First-principles data

Q: What does anisotropic Eliashberg theory in r2SCAN give for Ge2 I3 La4 in P-3m1, #164?
A: The Tc (anisotropic Eliashberg, r2SCAN) is 0.0 K.

Q: What does anisotropic Eliashberg theory in r2SCAN give for platinum digermanide in Pnnm, #58?
A: The Tc (anisotropic Eliashberg, r2SCAN) is 0.6 K.

Task: estimate the anisotropic Eliashberg theory in r2SCAN result for Ag1 Cd1 K1 in Imma, #74.
Answer: Tc (anisotropic Eliashberg, r2SCAN) 0.0 K

Q: What does anisotropic Eliashberg theory in r2SCAN give for Mg1 Zn4 Zr3 in I4/mmm, #139?
A: The Tc (anisotropic Eliashberg, r2SCAN) is 0.0 K.

Task: estimate the anisotropic Eliashberg theory in r2SCAN result for Al1 Hf4 N3 in P63/mmc, #194.
Answer: Tc (anisotropic Eliashberg, r2SCAN) 0.7 K

Q: What does anisotropic Eliashberg theory in r2SCAN give for Hf3ZrO in C2/m?
A: The Tc (anisotropic Eliashberg, r2SCAN) is 0.0 K.

Q: What does anisotropic Eliashberg theory in r2SCAN give for Pr1 Re2 Si2 in Imma, #74?
A: The Tc (anisotropic Eliashberg, r2SCAN) is 0.0 K.

Task: estimate the anisotropic Eliashberg theory in r2SCAN result for C5 Ti6 in C2/m, #12.
Answer: Tc (anisotropic Eliashberg, r2SCAN) 0.0 K

Q: What does anisotropic Eliashberg theory in r2SCAN give for YAu6Si2 in P4/mmm?
A: The Tc (anisotropic Eliashberg, r2SCAN) is 0.8 K.

Q: What does anisotropic Eliashberg theory in r2SCAN give for N2 Sm1 Th1 in R-3m, #166?
A: The Tc (anisotropic Eliashberg, r2SCAN) is 1.0 K.

Task: estimate the anisotropic Eliashberg theory in r2SCAN result for Cu7 Li2 Zn3 in Fmmm, #69.
Answer: Tc (anisotropic Eliashberg, r2SCAN) 0.0 K

Task: estimate the anisotropic Eliashberg theory in r2SCAN result for B3 V1 in C2/m, #12.
Answer: Tc (anisotropic Eliashberg, r2SCAN) 0.0 K

Q: What does anisotropic Eliashberg theory in r2SCAN give for ZrNbC2 in R-3m?
A: The Tc (anisotropic Eliashberg, r2SCAN) is 6.9 K.